According to r2SCAN+U, KNiSe2O8 (P-1, triclinic) has an effective mass of holes at 8° to the ac-plane normal of 1.6 m0 and a hole effective mass at 6° from the a axis of 3.3 m0.
At the r2SCAN+rVV10 level, UBi2Cs2Se6 (C2/m, monoclinic) shows a mh* (∥ a) of 11 m0.